| compound | symmetry | case | method | remark | formation energy E_f [eV] |
|---|---|---|---|---|---|
| ZrSn4S2Se8 | P1 | neutral Se-site vacancy (VSe) (site 2 of 8), pure-element reservoirs, 30-atom supercell | r2SCAN+D3(BJ) | - | 1.31 |
| Gd2Cl3 | C2/m | neutral Gd-site vacancy (VGd) (5-fold site), 30-site supercell, μ_Cl at the Cl-rich limit | r²SCAN | - | -3.96 |
| YScB4 | P6/mmm | neutral Y-on-Sc antisite defect (YSc), pure-element reservoirs, 24-atom supercell | GGA-PBEsol | - | 1.11 |
| Sr2Pt3AgAl4 | P-4m2 | neutral Sr-site vacancy (VSr), pure-element reservoirs, 30-atom supercell | OFR2 | doubtful: it includes the strain energy of another functional's geometry | 3.18 |
| Au4In2Sb | P21/m | neutral Au-site vacancy (VAu) (7-fold site), pure-element reservoirs, 28-atom supercell | mBEEF | doubtful: it includes the strain energy of another functional's geometry | 0.83 |
| KCuTe | P-6m2 | neutral K self-interstitial (K_{i}), pure-element reservoirs, 24-atom supercell | HSE | doubtful: it includes the strain energy of another functional's geometry | 2.13 |
| Ru5Rh7 | P2/m | neutral Ru-site vacancy (VRu) (next to 6 Rh and 6 Ru), 24-site supercell, μ_Ru at the Ru-rich limit | r2SCAN+rVV10 | - | 2.52 |
| SrPd3P | C2/m | neutral Pd-on-Sr antisite, 30-atom cell, from the pure elements | GGA-PBEsol | - | 3.53 |
| HgZnSeTe | P3m1 | neutral Zn vacancy (next to 3 Se and 1 Te), 32-atom cell, from the pure elements | mBEEF | doubtful: it includes the strain energy of another functional's geometry | 2.30 |
| In3Ga5As8 | R3m | neutral As vacancy (site 3 of 8), 48-atom cell, from the pure elements | SG4 | doubtful: it includes the strain energy of another functional's geometry | 3.00 |
| Mg5Pd | P31m | neutral Mg vacancy (next to 10 Mg and 2 Pd), 72-atom cell, Mg-rich | r²SCAN | - | 0.90 |
| Hf3SSeTe4 | P3m1 | neutral Hf vacancy (next to 3 S), 36-atom cell, from the pure elements | rev-vdW-DF2 | doubtful: it includes the strain energy of another functional's geometry | 4.48 |
| Ge3Sb2SeTe5 | Cm | neutral Ge-site vacancy (VGe) (site 1 of 3), pure-element reservoirs, 33-atom supercell | HSE | doubtful: it includes the strain energy of another functional's geometry | 0.29 |
| La2RuSi | R3m | neutral Ru-site vacancy (VRu), pure-element reservoirs, 28-atom supercell | rev-vdW-DF2 | doubtful: it includes the strain energy of another functional's geometry | 1.64 |
| In3Ga2AlAs6 | Pm | neutral Ga self-interstitial (Ga_{i}), pure-element reservoirs, 24-atom supercell | r²SCAN | doubtful | 2.65 |
| ScNbPt2Sn2 | Pmn21 | neutral Sc vacancy, 24-atom cell, from the pure elements | HSE | doubtful: it includes the strain energy of another functional's geometry | 5.00 |
| CoCuSn2 | P-6m2 | neutral Co vacancy, 32-atom cell, from the pure elements | r²SCAN | - | 0.12 |
| TiNbAlN | P-6m2 | neutral Ti-site vacancy (VTi), pure-element reservoirs, 32-atom supercell | DFT-LDA | doubtful: it includes the strain energy of another functional's geometry | 3.46 |
| La3Y2Sn3 | P63/mcm | neutral Sn-site vacancy (VSn), pure-element reservoirs, 32-atom supercell | HSE | doubtful: it includes the strain energy of another functional's geometry | 3.49 |
| YScIn2N4 | Cmmm | neutral Y vacancy, 32-atom cell, from the pure elements | MACE-MPA-0 (machine-learned potential) | - | 6.55 |
| Ta3Nb2TiC6 | P1 | neutral C-site vacancy (VC) (site 5 of 6), pure-element reservoirs, 24-atom supercell | HSE | doubtful: it includes the strain energy of another functional's geometry | 0.64 |
| Mg4CdZnSe6 | P2/m | neutral Cu interstitial, 48-atom cell, from the pure elements | r²SCAN | doubtful | 1.04 |
| TiSn3S6Se2 | C2 | neutral S-site vacancy (VS) (site 1 of 3), pure-element reservoirs, 24-atom supercell | GGA-PBEsol | - | 0.99 |
| TaWSe3Te | Imm2 | neutral Se vacancy (site 2 of 3), 24-atom cell, from the pure elements | rVV10 | - | 3.13 |